Compound & Case & Theory & Remark & Result \\
\hline
(110) SrTiO3/BaTiO3 perovskite SL & 1 and 1 cation planes in turn, stress-free, space group Pm, pseudocubic axes a ≤ b & DFT (LDA) & not checked against measurements; omits the quantum motion that keeps real SrTiO3 non-polar & mean polar off-centring of titanium along the a axis 0.060 angstrom; mean Ti polar displacement ⟨ub⟩ 0.060 angstrom; average c-axis polar displacement of titanium atoms 0.020 angstrom \\
rutile TiO2 with 1 Ti replaced by Ge in a supercell of 8 formula units & (001) film at +2% biaxial strain, space group P1, the ideal rutile cell's axes a ≤ b & DFT-PBEsol & not checked against measurements; functionals disagree on whether it's polar; undoped rutile TiO2 comes out much too soft; includes local shifts around the defects & mean polar off-centring of titanium along the a axis 0.010 angstrom; mean Ti polar displacement ⟨ub⟩ 0.011 angstrom; average c-axis polar displacement of titanium atoms 0.001 angstrom \\
rutile TiO2–ZrO2 with (110) superlattice ordering & 3 and 1 cation planes in turn, stress-free, space group Pm, the ideal rutile cell's axes a ≤ b & DFT-PBEsol & not checked against measurements; the rutile cell can't hold a distortion that may lower it; functionals give different space groups; undoped rutile TiO2 comes out much too soft & mean polar off-centring of titanium along the a axis 0.038 angstrom; mean Ti polar displacement ⟨ub⟩ 0.038 angstrom; average c-axis polar displacement of titanium atoms 0.023 angstrom \\
(Ba, H) co-doped rutile TiO2 (1 Ti-site Ba and 2 interstitial H in 8 f.u.) & lowest arrangement found, stress-free, space group Cm, the ideal rutile cell's axes a ≤ b & DFT (LDA) & not checked against measurements; the rutile cell is partly reconstructed; undoped rutile TiO2 comes out much too soft; includes local shifts around the defects & mean polar off-centring of titanium along the a axis 0.011 angstrom; mean Ti polar displacement ⟨ub⟩ 0.022 angstrom; average c-axis polar displacement of titanium atoms 0.000 angstrom; ionic contribution to the polarization based on formal charges 5.1 μC/cm² \\
perovskite-phase SrTiO3 with La occupying 1 of the Sr sites and Al occupying 1 of the Ti sites in 4 formula units & lowest arrangement found, (001) film at -1% biaxial strain, space group P2, pseudocubic axes a ≤ b & DFT (LDA) & not checked against measurements; for one orientation of the dopants; omits the quantum motion that keeps real SrTiO3 non-polar; includes local shifts around the defects & mean polar off-centring of titanium along the a axis 0.000 angstrom; mean Ti polar displacement ⟨ub⟩ 0.000 angstrom; average c-axis polar displacement of titanium atoms 0.005 angstrom; ionic contribution to the polarization based on formal charges 0.5 μC/cm² \\
TiO2:Nd (rutile, 2 Nd_Ti + 1 V_O in 16 f.u.) & lowest arrangement found, stress-free, space group P1, the ideal rutile cell's axes a ≤ b & DFT (LDA) & not checked against measurements; the rutile cell is partly reconstructed; the rutile cell can't hold a distortion that may lower it; undoped rutile TiO2 comes out much too soft; includes local shifts around the defects & mean polar off-centring of titanium along the a axis 0.047 angstrom; mean Ti polar displacement ⟨ub⟩ 0.040 angstrom; average c-axis polar displacement of titanium atoms 0.020 angstrom \\
rutile TiO2 with 1 Al for Ti and 1 F for O in 16 formula units & lowest arrangement found, stress-free, space group Cm, the ideal rutile cell's axes a ≤ b & DFT-PBEsol & not checked against measurements; undoped rutile TiO2 comes out much too soft; includes local shifts around the defects & mean polar off-centring of titanium along the a axis 0.016 angstrom; mean Ti polar displacement ⟨ub⟩ 0.016 angstrom; average c-axis polar displacement of titanium atoms 0.030 angstrom \\
perovskite CaTiO3 with 1 Zr for Ti in 8 formula units & stress-free, space group P1, pseudocubic axes a ≤ b ≤ c & r2SCAN+rVV10 & not checked against measurements; includes local shifts around the defects & mean polar off-centring of titanium along the a axis 0.001 angstrom; mean Ti polar displacement ⟨ub⟩ 0.041 angstrom; average c-axis polar displacement of titanium atoms 0.046 angstrom \\
perovskite SrTiO3 with 1 Mg for Ti and 2 La for Sr in 4 formula units & lowest arrangement found, stress-free, space group P1, pseudocubic axes a ≤ b ≤ c & r2SCAN+rVV10 & not checked against measurements; omits the quantum motion that keeps real SrTiO3 non-polar; includes local shifts around the defects & mean polar off-centring of titanium along the a axis 0.047 angstrom; mean Ti polar displacement ⟨ub⟩ 0.022 angstrom; average c-axis polar displacement of titanium atoms 0.010 angstrom \\
TiO2:Al (rutile, 2 Al_Ti + 1 V_O in 8 f.u.) & lowest arrangement found, (110) film clamped to the lattice of MoO2, space group P1, the ideal rutile cell's axes a ≤ b & DFT (LDA) & not checked against measurements; undoped rutile TiO2 comes out much too soft; includes local shifts around the defects & mean polar off-centring of titanium along the a axis 0.002 angstrom; mean Ti polar displacement ⟨ub⟩ 0.003 angstrom; average c-axis polar displacement of titanium atoms 0.023 angstrom \\
perovskite SrTiO3 with 1 Zr for Ti in 4 formula units & (110) film at 0% biaxial strain, space group P1, pseudocubic axes a ≤ b & r2SCAN+rVV10 & not checked against measurements; for one orientation of the dopants; omits the quantum motion that keeps real SrTiO3 non-polar; includes local shifts around the defects & mean polar off-centring of titanium along the a axis 0.054 angstrom; mean Ti polar displacement ⟨ub⟩ 0.055 angstrom; average c-axis polar displacement of titanium atoms 0.071 angstrom \\
anatase TiO2:La,Ta (1 La and 1 Ta at Ti sites, 16-formula-unit cell) & lowest arrangement found, stress-free, space group C2, the ideal anatase cell's axes a ≤ b & DFT-PBEsol & not checked against measurements; includes local shifts around the defects & mean polar off-centring of titanium along the a axis 0.014 angstrom; mean Ti polar displacement ⟨ub⟩ 0.014 angstrom; average c-axis polar displacement of titanium atoms 0.000 angstrom \\